Relaxed structures from a DFT study of these cases:
- solid C7H20BNOSi (SMILES [BH3-][N+]1([Si](C)(C)C)CCOCC1); molecular crystal
- gaseous C7H20BNOSi (SMILES [BH3-][N+]1([Si](C)(C)C)CCOCC1)

They can include metastable forms, forms that only their symmetry keeps from distorting, and reference structures, such as a clean host or a free molecule. Many lattices were held, and may come from another functional.

The crystal (C7H20BNOSi), relaxed in rev-vdW-DF2 with the lattice free:
{"group": "P2_1/c", "cell": {"a": 8.371, "b": 11.517, "c": 11.032, "beta": 100.79}, "sites": [["B", "4e", 0.0396, 0.1741, 0.6376], ["C", "4e", 0.0053, 0.0251, 0.2656], ["C", "4e", 0.0735, 0.1378, 0.874], ["C", "4e", 0.1038, 0.6499, 0.6145], ["C", "4e", 0.1806, 0.0042, 0.2533], ["C", "4e", 0.3385, 0.0047, 0.6006], ["C", "4e", 0.3697, 0.572, 0.37], ["C", "4e", 0.4365, 0.1817, 0.8135], ["H", "4e", 0.0003, 0.0597, 0.358], ["H", "4e", 0.031, 0.1181, 0.5426], ["H", "4e", 0.0475, 0.5891, 0.3049], ["H", "4e", 0.0924, 0.7166, 0.857], ["H", "4e", 0.1098, 0.6789, 0.5205], ["H", "4e", 0.1307, 0.2242, 0.8819], ["H", "4e", 0.1358, 0.0825, 0.9502], ["H", "4e", 0.1441, 0.2495, 0.6454], ["H", "4e", 0.1667, 0.7145, 0.6809], ["H", "4e", 0.2422, 0.5561, 0.8252], ["H", "4e", 0.2454, 0.0878, 0.2614], ["H", "4e", 0.2474, 0.5602, 0.0595], ["H", "4e", 0.3149, 0.6555, 0.3356], ["H", "4e", 0.3301, 0.0793, 0.5374], ["H", "4e", 0.3382, 0.5552, 0.461], ["H", "4e", 0.4148, 0.2142, 0.903], ["H", "4e", 0.4164, 0.2473, 0.2457], ["H", "4e", 0.4348, 0.6551, 0.6728], ["H", "4e", 0.4599, 0.535, 0.1076], ["H", "4e", 0.4967, 0.0816, 0.116], ["N", "4e", 0.0934, 0.0851, 0.7522], ["O", "4e", 0.1884, 0.5408, 0.6331], ["Si", "4e", 0.3121, 0.0505, 0.7581]]}

A free molecule (1 B, 7 C, 20 H, 1 N, 1 O and 1 Si atoms), relaxed in rev-vdW-DF2:
31
pbc="F F F"
H 2.275 0.751 -0.81
H 1.551 -0.969 -1.601
H 2.56 -1.004 0.134
H 1.743 -1.99 1.842
H 0.234 -2.555 2.635
H 1.336 1.321 3.182
H 2.359 0.302 2.112
H -0.02 -2.191 0.142
H -1.156 -1.24 1.158
H -0.524 1.219 1.598
H 0.935 1.852 0.754
H -1.892 -1.858 -1.507
H -0.432 -1.676 -2.524
H -1.939 -0.826 -2.947
H 0.759 1.316 -2.819
H -0.851 2.1 -2.87
H 0.323 2.544 -1.61
H -3.14 1.165 -1.06
H -2.193 2.047 0.151
H -2.758 0.39 0.486
O 0.73 -0.621 3.043
B 1.822 -0.356 -0.579
C 0.711 -1.71 2.116
C 1.323 0.526 2.422
C -0.097 -1.371 0.87
C 0.488 0.969 1.233
C -1.302 -1.15 -2.108
C -0.065 1.704 -2.206
C -2.354 1.054 -0.295
N 0.387 -0.114 0.195
Si -0.813 0.372 -1.135
